Simulation summary

Within RPBE-D3//r²SCAN+rVV10, POCl3 adsorbed on silanol-terminated α-cristobalite SiO2(101), 4.9 single (non-geminal) silanols per nm² (coverage 0.61 per nm², intact) (remark: the same calculation in r2SCAN+rVV10 missed its lab check) is found to have an adsorption energy (negative if bound) of -0.53 eV. SnMe(NMe2)3 adsorbed on hydroxylated α-Al2O3(0001), with 15.3 bridging OH per nm² (coverage 0.73 per nm², intact) was studied in RPBE-D3//r²SCAN+rVV10 (remark: not checked against measurements), where its adsorption energy (negative if bound) equals -1.17 eV. CF/hydroxylated m-HfO2(-111), OH density 2.3 nm⁻² terminal and 2.3 nm⁻² bridging (coverage 0.76 per nm², intact) was studied in HSE06-D3//r²SCAN+rVV10 (remark: not checked against measurements; at best metastable, as a reacted form is lower in r2SCAN+rVV10), where its adsorption energy (negative if bound) equals -2.39 eV. Within r²SCAN+rVV10, H2S/Si(100)-(2×1) with OH and H on opposite ends of each dimer and every OH on the same side of the row (coverage 0.85 per nm², intact) (remark: not checked against measurements) is found to have an adsorption energy (negative if bound) of -0.42 eV.